At the r²SCAN level, BaNbF6 (C2/m) shows a calculated E_gap of 0.75 eV. According to r²SCAN, Co7Ti4Ge4 (P-43m) has a shear modulus μ of 95 GPa and an E-modulus of 243 GPa. According to the study of a defect (r²SCAN+rVV10, against HSE06's band edges, with one trapped carrier's self-interaction removed), germanium on the arsenic site in Al3LiAs2Se2 (P-4m2) has an E_form (mid-gap Fermi level, growth conditions favoring the defect) of 0.69 eV. According to r²SCANh, Al7Mg16Cu7Tl2Se32 (P-42m) has a calculated E_gap with SO coupling of 1.38 eV, a theoretical density of 4.17 g/cm^3 and a decomposition energy (negative if stable) of 37 meV atom⁻¹. At the r²SCAN+U+rVV10 level, the (001) surface of CuMoO4 (Imma) shows a surface energy σ of 0.35 J/m^2. According to r²SCAN+rVV10, Tl3AsTe3 (P2_13) has a weighted surface energy of the Wulff shape of 0.32 J/m^2, a flatness of the equilibrium crystal shape of 1, an elongation of the equilibrium crystal shape of 1, an equilibrium morphology sphericity of 0.95 and a 5 nm particle formation energy of -0.150 eV atom⁻¹. At the HSE level, AlScZnO4 (P2/m) shows a smallest vertical energy difference, up to 5 eV, between the electron band and the next band near the conduction band edge in HSE06 of 0.72 eV. At the r²SCAN+rVV10 level, MoV2TiO10 (P2_1) shows a cell volume per atom of 14.9 Å³ per atom. At the r²SCAN level, Ag6Cu44KCs2 (P-3) shows a cell volume per atom of 16.8 Å³ per atom. According to r²SCAN, Ir2MgO4 (Fd-3m) has a calculated E_gap of 1.61 eV. According to r²SCAN, Ti3LiO4 (Amm2) has a shear modulus μ of 99 GPa and an E-modulus of 253 GPa. According to GGA-PBEsol, Li2B4N5H (Pnma) has a weighted surface energy of the Wulff shape of 0.58 J/m^2, a Wulff area ratio A_{hkl}/A_total for the dominant form of 67 %, a flatness of the equilibrium crystal shape of 2.74, an elongation of the equilibrium crystal shape of 2.6, an equilibrium morphology sphericity of 0.62 and a 5 nm particle formation energy of -0.999 eV atom⁻¹.